First-principles data

Task: estimate the HSE12s result for a 2D sheet of Bi2In2Sb2Te9 in No. 12 (1L).
Answer: electron affinity 4.7 eV

Q: What does HSE give for neutral Ni on the Pt site (Ni_{Pt}) (8-fold site) in Pt2Ni3Sn4 in No. 156 (36-atom simulation cell)?
A: The density of states within about 0.4 eV of the Fermi level is 0.332 states/eV per atom.

Task: estimate the SevenNet-l3i5 (machine-learned potential) result for Te substituting for P (site 3 of 4) in In2PAs in P3m1 (1 in 12).
Answer: substitution energy -0.1 eV

Q: What does r²SCAN give for a neutral Ni-on-Co antisite in NbCo4Ni in F-43m (24-atom cell)?
A: The mean outward shift of the defect site's first shell of neighbours is 0.007 Å and the largest shift of a host atom is 0.059 Å.

Task: estimate the DFT-LDA result for an YGe2NbO6(010) slab in No. 38 (9.3 Å thick film).
Answer: electron affinity 3.6 eV

Task: estimate the SG4 result for a Ge substitutional on Ta (Ge_{Ta}) in 1T-TaS2 (1 out of 9) (remark: doubtful: it includes the strain energy of another functional's geometry).
Answer: substitution energy 2.4 eV

Q: What does r²SCAN give for a neutral Sr-site vacancy (V_{Sr}) in Sr2In3 in No. 43 (30-atom simulation cell)?
A: The density of states within about 0.4 eV of the Fermi level is 0.566 states/eV per atom.

Task: estimate the r²SCAN result for RhCu2Al3 in No. 164.
Answer: volume 13 Å³ per atom

Task: estimate the MACE-MPA-0 (machine-learned potential) result for In4Ta3NbO16 in No. 5.
Answer: bulk modulus 155 GPa

Q: What does vdW-DF-cx give for Heusler ScPd2Al in No. 225?
A: The density of states within about 0.2 eV of the Fermi level is 0.481 states/eV per atom and the mean Fermi velocity is 6.335 10⁵ m/s.

Q: What does vdW-DF-cx+U give for Gd2BiO2 in I4/mmm?
A: The density of states within about 0.4 eV of the Fermi level is 0.126 states/eV per atom, the spin polarisation near the Fermi level is -0.84 % and the largest spin moment on one atom is 6.851 μB.

Q: What does TM give for a CsLiSeO4(110) slab in No. 216 (14.4 Å thick film)?
A: The ionization energy is 6.5 eV.

Task: estimate the AM05 result for a (10-10) film of La3Pd6Zn2Al (about 10 Å thick (on the ordered crystal's own axes), with Y for the outermost La) (remark: doubtful: the cells may differ in a second way, such as a distortion that only some of them made, so their differences needn't come from the stated change).
Answer: work function 3.7 eV

Task: estimate the GGA-PBEsol result for a Na substitutional on Ti (Na_{Ti}) in Ti3Al in No. 194 (1 out of 18) (remark: doubtful).
Answer: net spin moment of the cell 0.431 μB and largest spin moment on one atom 0.176 μB

Q: What does HSE give for a neutral Si-site vacancy (V_{Si}) in BaGa2Si2 in No. 63 (30-atom supercell, referenced to the pure elements) (remark: doubtful: it includes the strain energy of another functional's geometry)?
A: The formation energy is 1.5 eV.

Task: estimate the GGA-PBEsol result for Ni5Ge in No. 67 (remark: without LO-TO splitting).
Answer: highest zone-center phonon 309 cm⁻¹

Task: estimate the HISS+SOC result for a CsTlTe(11-20) slab in No. 156 (12.4 Å thick film).
Answer: computed band gap 1.6 eV

Task: estimate the GGA-PBEsol result for La5RuTe4 in No. 87.
Answer: formation energy -1.3 eV per atom

Task: estimate the r²SCAN result for a neutral Ca-site vacancy (V_{Ca}) (6-fold site) in Ca3Pd2 in No. 127 (30-atom simulation cell).
Answer: mean outward shift of the defect site's first shell of neighbours 0.156 Å and largest shift of a host atom 0.255 Å

Task: estimate the HSE result for a CsFeGaF6(11-20) slab in No. 149 (5.4 Å thick film).
Answer: surface energy 0.3 J/m²

Task: estimate the GGA-PBEsol result for a neutral Ir-site vacancy (V_{Ir}) in IrRh6Zn in No. 123 (32-atom simulation cell).
Answer: density of states within about 0.4 eV of the Fermi level 1.132 states/eV per atom

Task: estimate the PET-OMat-S (machine-learned potential) result for TaWSi in No. 189.
Answer: formation energy -0.4 eV per atom

Task: estimate the GGA-PBEsol result for TiV5Co5Ir in Cm.
Answer: magnetic moment 0.8 μB per atom

Q: What does GGA-PBEsol give for Na2SnICl3 in No. 38?
A: The electron effective mass is 0.49 electron masses.

Q: What does r²SCAN+SOC give for a neutral Ti-site vacancy (V_{Ti}) in TiNbZn2 in No. 123 (32-atom supercell, referenced to the pure elements) (remark: doubtful: it includes the strain energy of another functional's geometry)?
A: The formation energy is 2.6 eV.

Task: estimate the GGA-PBEsol result for GaAlPSb in P2/m.
Answer: formation energy 0.0 eV per atom

Task: estimate the HSE12 result for a neutral Ag interstitial (Ag_{i}) in NiAuAgIn2 in No. 156 (30-atom simulation cell).
Answer: density of states within about 0.4 eV of the Fermi level 0.363 states/eV per atom

Task: estimate the r²SCAN result for a neutral Br interstitial (Br_{i}) in SnBr2 in No. 176 (36-atom cell, Sn-rich growth conditions) (remark: doubtful: it includes the strain energy of another functional's geometry).
Answer: formation energy 2.5 eV

Q: What does GGA-PBEsol give for a BaMgPF(101) slab in No. 129 (7.8 Å thick film)?
A: The surface energy is 0.7 J/m².

Q: What does PBEsol+DMFT give for MgLaNi2P2 in P-3m1?
A: The largest lasting moment of a d shell in the paramagnet is 0.068 μB and the largest instantaneous moment of a d shell is 0.950 μB.

Q: What does HSE12s give for the (100) surface of SrFeO2Cl in C2/m (9.5 Å film) (remark: not the ground state)?
A: The ionization energy is 7.1 eV.

Q: What does GGA-PBEsol give for I substituting for Te (site 2 of 3) in Cd2Zn2SeTe3 in P3m1 (1 in 12)?
A: The substitution energy is 0.4 eV.